First-principles data

orthorhombic Li2GeO3 [#44] was studied in SOGGA, where its mean electron mass equals 0.46 m_e. CF-type CaAl2O4 was studied in DFT-r2SCAN, where its mean electron mass equals 0.88 m_e.